First-principles data

With DFT-PBEsol, we obtain for ordered Ba0.5Sr0.5ZrO3 in I-42m, tetragonal (remark: doubtful) an enthalpy of formation of -3.39 eV atom⁻¹.
Calculations on ZB indium phosphide (under +2.4% shear between [110] and [001]) with PET-OMAD-S (machine-learned potential) yield a softest optical mode frequency at q = 0 (negative if unstable) of 293.5 cm^-1.
With DFT-PBEsol, we obtain for SrCa6Cd in P4/mmm, tetragonal ((001) biaxial strain, ε = +1.6%) an out-of-plane strain ε_⊥ for the (001) orientation of -2.381 %.
With PW91, we obtain for ordered Cs0.5K0.5CaP in Pmmm, orthorhombic a near-Fermi-level density of states (DOS, window half-width ≈ 0.2 eV) of 0.310 states/eV per atom.
Calculations on VMoS2Se2 in P-6m2, hexagonal ((0001) biaxial strain, ε = +1.6%) with PBE+D3(BJ) yield a near-Fermi-level density of states (DOS, window half-width ≈ 0.2 eV) of 0.207 states/eV per atom, a spin polarization P close to the Fermi level of -20.15 %, a largest single-site spin moment (m_max) of 0.855 Bohr magnetons, a ΔE vs. the undeformed cell of 6.043 meV per atom and a mean in-plane stress (negative in compression) of 3.362 GPa.
With DFT-PBEsol, we obtain for Bi2MnFeO6 in R3, rhombohedral ((0001) biaxial strain, ε = +3%) an out-of-plane strain ε_⊥ for the (0001) orientation of -3.751 %.
With revPBE, we obtain for ordered Ge0.75Si0.25 in P-4m2, tetragonal a volume of 24.0 Å³/atom.
Calculations on Fe2PtPd3Ni6 in Pmm2, orthorhombic with MACE-MPA-0 (machine-learned potential) (remark: without LO-TO splitting) yield a top zone-centre optical mode of 243 cm^-1.